At the BLYP level, Hf3Ti5N8 [P-4m2] (remark: doubtful: it includes the strain energy of another functional's geometry) shows a formation energy of -1.64 eV/atom. According to DFT (PBEsol), Ba3HfO9Ti2 [Amm2] has a formation energy of -3.34 eV/atom. At the DFT (PBE) level, ordered Si0.5Ge0.5O2 [Cmmm] (remark: doubtful: it includes the strain energy of another functional's geometry) shows a formation energy of -2.02 eV/atom. According to PET-OMat-S (machine-learned potential), Ga3Mo2 [P4/m] has a formation energy of 0.01 eV/atom.